DFT results

Within revPBE, LaH3 (Fm-3m) (-1% uniaxial deformation along [110]) is found to have an E(ε) − E(0) of 0.166 meV per atom and a σ (uniaxial, tension positive) of -0.516 GPa. ordered PdGe0.25Si0.75 (R3) was studied in MACE-MPA-0 (machine-learned potential), where its volume per atom equals 14.6 A^3/atom. Within DFT (LDA), In5YN6 (P-3m1) (remark: without LO-TO splitting) is found to have a top zone-centre optical mode of 591 cm-1. Within DFT-PBE, Cu2I3 (R-3c) (under 8 GPa) is found to have a volume per atom of 24.0 A^3/atom. Al2CuTi2 (R3m) was studied in PET-OMat-S (machine-learned potential), where its Voigt–Reuss–Hill shear modulus equals 23.64 GPa, its E_Hill equals 65.68 GPa, its elastic stiffness coefficient c11 equals 121.8 GPa, its elastic stiffness coefficient c12 equals 94.68 GPa, its elastic stiffness coefficient c13 equals 61.93 GPa and its elastic stiffness coefficient c33 equals 216.7 GPa. Within MACE-MPA-0 (machine-learned potential), Ge6O (P-31c) is found to have a formation energy of 0.11 eV atom⁻¹. Within DFT-PBEsol, CoSi2 (P-3m1) is found to have a mean density of states in a window of roughly ±0.2 eV centred on EF of 0.532 states/eV per atom. ZrSi5N8 (I-4) was studied in DFT-PBE, where its computed energy band gap equals 3.29 eV. RuHfSn2O6 (P4/mmm) was studied in DFT-PBEsol, where its volume per atom equals 12.8 A^3/atom. Within rSCAN, Ir2RuSi6 (P-3m1) is found to have a mean density of states in a window of roughly ±0.2 eV centred on EF of 0.449 states/eV per atom. Cs2CuAsF6 (P4/mmm) was studied in DFT-PBEsol, where its formation energy equals -2.09 eV atom⁻¹. Within MACE-MPA-0 (machine-learned potential), Co3Ir3MoTi (P-4m2) is found to have a B0 of 269 GPa. ordered CaHf0.5Zr0.5O3 (P4/mmm) was studied in HSE06@PBE, where its computed direct gap Eg,dir equals 5.764 eV. Within DFT (LDA), HgScPd2 (Fm-3m) (remark: doubtful) is found to have a Fermi velocity averaged over the Fermi surface of 5.920 10⁵ m/s. rock salt ZrN (Fm-3m) was studied in AM05, where its mean density of states in a window of roughly ±0.2 eV centred on EF equals 0.327 states/eV per atom and its Fermi velocity averaged over the Fermi surface equals 10.34 10⁵ m/s. Within PBE+D3(BJ), zeta-Nb4C3 is found to have a volume per atom of 12.2 A^3/atom. Within DFT-PBEsol, rock salt SrTe (Fm-3m) (-1.6% biaxial strain parallel to (001)) is found to have a theoretical density of 5.097 g/cm³, a mean nearest-neighbour distance of 3.251 Å, a minimum first-shell distance around Te of 3.251 Å, a maximum first-shell bond length around tellurium of 3.317 Å and an ε⊥ (normal to the (001) plane) of 0.400 %. Experimentally, unstrained SrTe (rock-salt, Fm-3m) has a density of 4.83 g/cm³. Within DFT (LDA), VZr2HfN4 (Pmm2) is found to have a net magnetization of 0.00 μ_B/atom. Within DFT (LDA), WCs4TeO6 (P3) (remark: doubtful) is found to have an electron band mass of 3.56 m_0. ordered In0.5Ga0.5P (Pmn2_1) (-1% uniaxial deformation along [100]) was studied in GFN1-xTB (tight binding), where its volume per atom equals 23.9 A^3/atom. Within SCAN, Sn4Cu2AuCo (P3m1) is found to have a volume per atom of 18.5 A^3/atom. Within DFT-HSE06, YCuS2 (Pnma) is found to have a computed energy band gap of 1.96 eV. Within GFN1-xTB (tight binding), zinc blende Si0.5Sn0.5 is found to have a volume per atom of 27.4 A^3/atom. Within DFT (LDA), ordered Ga0.5In0.5As (P3m1) (cell parameters taken from GaInP2) is found to have a mean nearest-neighbour distance of 2.405 Å and an average As-site bond length (4 nearest neighbors) of 2.433 Å. A 2D sheet of Sn2TiS6 (in-plane εxx = εyy = +2.25%) was studied in DFT-PBE, where its valence band maximum below the vacuum level equals 6.59 eV. Within rigid-ion Morse (force field), ordered Ge0.5Sn0.5O2 (P2_1/c) ((001) plane strained biaxially by +1.6%, remaining dimensions unchanged) is found to have an E(ε) − E(0) of 9.199 meV per atom and an average in-plane stress (σxx + σyy)/2 (tensile > 0) of 8.297 GPa. AgSc (P4/nmm) was studied in AM05, where its mean density of states in a window of roughly ±0.2 eV centred on EF equals 1.394 states/eV per atom and its Fermi velocity averaged over the Fermi surface equals 1.506 10⁵ m/s. AlYN2 (R-3m) (cell parameters taken from ScAlN2) was studied in DFT-HSE06, where its computed direct gap Eg,dir equals 2.912 eV. Nb2WTiO8 (Pm) (+1.6% biaxial strain in the (001) plane) was studied in DFT-r2SCAN, where its computed energy band gap equals 0.00 eV. GeSi2O6 (C2) was studied in PBE+D3, where its electron band mass equals 0.53 m_0. Ta2SnBa3O9 (P6_3/mmc) was studied in DFT-PBEsol, where its volume per atom equals 16.1 A^3/atom. Within DFT-PBEsol, Hf3GeSi2N8 (Pm) (remark: doubtful) is found to have a formation energy of -1.08 eV atom⁻¹.